DFT results

bare GaN(10-10), surface N atom (bonded to 3 Ga, and to O of the adsorbate; 0.1 Å below the adsorbate-free surface's top heavy atom) beside intact adsorbed O2, coverage 1.01 per nm² / r²SCAN+rVV10 / minimum N–Ga bond length 1.92 Å / max. N-Ga bond distance 1.97 Å / distance from surface N to the bonded O atom of the adsorbate 1.45 Å